Calculated properties

H_O (one H on an O site) in amorphous In-Ga-Sn oxide with In:Ga:Sn = 4:1:1 was studied in r²SCAN (remark: a learned potential made the glass; not checked against measurements; the RPA puts such levels lower in energy; some of its traps are shallow in r2SCAN, and may ionise in a larger cell; leaves out sites that trap nothing; at some sites another trap is over 1 eV lower), where its σ of ε(+1/-1) over sites equals 0.27 eV and its site-to-site standard deviation of the +1/-1 thermodynamic transition level, allowing any energy-lowering hop in each charge state equals 0.37 eV.
amorphous indium gallium magnesium oxide (In:Ga:Mg = 1:1:1 in atomic ratio) with interstitial hydrogen was studied in HSE06 (relaxed in HSE06) (remark: a learned potential made the glass; not checked against measurements; the RPA puts such levels lower in energy), where its standard deviation σ of the site-resolved (+1/-1) charge-state transition levels (hydride centers only at charge -1) equals 0.16 eV.
an O vacancy holding one H in amorphous Al-Sn-Zn oxide (Al:Sn:Zn = 1:2:4) was studied in HSE06 (relaxed in HSE06) (remark: a learned potential made the glass; not checked against measurements; the RPA puts such levels lower in energy; some of its traps are shallow in r2SCAN, and may ionise in a larger cell; at some sites another trap is over 1 eV lower), where its σ of ε(+1/-1) over sites equals 0.34 eV and its site-to-site standard deviation of the +1/-1 thermodynamic transition level, allowing any energy-lowering hop in each charge state equals 0.32 eV.
H_O (one H on an O site) in amorphous In-Al-Zn oxide with In:Al:Zn = 3:1:2 was studied in HSE06 (relaxed in HSE06) (remark: a learned potential made the glass; not checked against measurements; the RPA puts such levels lower in energy; some of its traps are shallow in r2SCAN, and may ionise in a larger cell; at some sites another trap is over 1 eV lower), where its σ of ε(+1/-1) over sites equals 0.15 eV and its site-to-site standard deviation of the +1/-1 thermodynamic transition level, allowing any energy-lowering hop in each charge state equals 0.23 eV.
an H at an O vacancy site in amorphous In Sn oxide with In and Sn in the atomic ratio 9:1 was studied in DD-PBE0 (remark: a learned potential made the glass; not checked against measurements; some of its traps are shallow in r2SCAN, and may ionise in a larger cell; leaves out sites that trap nothing; at some sites another trap is over 1 eV lower), where its σ of ε(+1/-1) over sites equals 0.46 eV and its site-to-site standard deviation of the +1/-1 thermodynamic transition level, allowing any energy-lowering hop in each charge state equals 0.51 eV.
Within r²SCAN, an H at an O vacancy site in amorphous In Si oxide with In and Si in the atomic ratio 5:1 (remark: a learned potential made the glass; not checked against measurements; the RPA puts such levels lower in energy; some of its traps are shallow in r2SCAN, and may ionise in a larger cell; leaves out sites that trap nothing; at some sites another trap is over 1 eV lower) is found to have a σ of ε(+1/-1) over sites of 0.35 eV and a site-to-site standard deviation of the +1/-1 thermodynamic transition level, allowing any energy-lowering hop in each charge state of 0.34 eV.
F on O's site in amorphous Ga-Zn oxide (Ga:Zn = 1:1) was studied in HSE06 (relaxed in HSE06) (remark: a learned potential made the glass; not checked against measurements; some of its traps are shallow in r2SCAN, and may ionise in a larger cell), where its σ of ε(+1/-1) over sites equals 0.22 eV.
Within HSE06, Cl on O's site in amorphous Ga-Zn oxide (Ga:Zn = 5:1) (remark: a learned potential made the glass; not checked against measurements) is found to have a σ of ε(+1/-1) over sites of 0.36 eV.
H interstitial in amorphous In-La-O (In:La = 5:1) was studied in r²SCAN (remark: a learned potential made the glass; not checked against measurements; the RPA puts such levels lower in energy; some of its traps are shallow in r2SCAN, and may ionise in a larger cell), where its σ of ε(+1/-1) over sites equals 0.30 eV and its site-to-site standard deviation of the +1/-1 thermodynamic transition level, allowing any energy-lowering hop in each charge state equals 0.29 eV.
Within HSE06, amorphous indium tin zinc oxide (In:Sn:Zn = 4:1:1 in atomic ratio) with interstitial hydrogen (remark: a learned potential made the glass; not checked against measurements; the RPA puts such levels lower in energy) is found to have a standard deviation σ of the site-resolved (+1/-1) charge-state transition levels (hydride centers only at charge -1) of 0.20 eV.
Within r²SCAN, N-doped amorphous Ga-Zn-O (one N_O, Ga:Zn = 2:1) (remark: a learned potential made the glass; not checked against measurements, and a related check on crystals missed; a single hole may be bound too weakly) is found to have a σ of ε(+1/0) over sites of 0.29 eV, a σ of ε(0/-1) over sites of 0.35 eV, an RMS deviation of E(+1/0) − EV from its site average of 0.30 eV and an RMS deviation of E(0/-1) − EV from its site average of 0.45 eV.